First-principles data

crystal; case; functional; remark; height along the surface normal, measured from the adsorbate-free slab's topmost heavy atom [angstrom]
bare (010) face of beta-Ga2O3; "O atom (bonded to C; O-C 1.13 Å) of intact adsorbed Mo(CO)6, areal coverage of 0.73 per square nanometer"; r2SCAN+rVV10; the surface is metastable, as it has a lower form; 4.6
Cu(111) (clean surface); "N atom (bonded to 2 C and Hf; N-C 1.45 to 1.46 Å, N-Hf 2.06 Å) of intact adsorbed Hf(NEtMe)4, areal coverage of 0.67 per square nanometer"; r2SCAN+rVV10; -; 4.9
clean InP(110) surface; "Cl atom (in Cl3Si; bonded to Si; Cl-Si 2.03 Å; one of 4 alike) of the adsorbed product of the step Si2Cl6 → SiCl3* + SiCl3* (SiCl3 = trichlorosilyl), areal coverage of 0.68 per square nanometer"; r2SCAN+rVV10; the product may have lower forms; 3.2
W(110) (clean surface); "F atom (in F4W; bonded to W, and to W of the surface; F-W 1.99 Å, F-surface W 2.12 Å) of the adsorbed product of the step WF5* → WF4* + F* (earlier: WF6 dissociates at its bond to F), areal coverage of 0.88 per square nanometer"; r2SCAN+rVV10; the product may have lower forms; 2.1
F/a-Al2O3 at 7.2 F atoms nm⁻²; "F atom (bonded to C; F-C 1.30 Å; one of 4 alike) of intact adsorbed hexafluorobutadiene, areal coverage of 0.90 per square nanometer"; r2SCAN+rVV10; "one small patch, and a learned potential made the glass; the surface is metastable, as it has a lower form"; 0.1
bare (0001) face of beta-Si3N4; "O atom (in C12H9Co2O6; bonded to C, and to Si of the surface; O-C 1.23 Å, O-surface Si 1.74 Å) of reacted dicobalt hexacarbonyl tert-butylacetylene (split into C12H9Co2O6 (on N and Si) and H (on N)), areal coverage of 0.67 per square nanometer"; r2SCAN+rVV10; "the surface is metastable, as it has a lower form; other products may be lower"; 1.2
pristine (-111) facet of m-HfO2; "F atom (bonded to 2 Hf of the surface; F-surface Hf 2.11 to 2.14 Å) of the adsorbed product of the step WF5* → WF4* + F* (earlier: WF6 dissociates at its bond to F), areal coverage of 0.76 per square nanometer"; r2SCAN+rVV10; the product may have lower forms; 0.0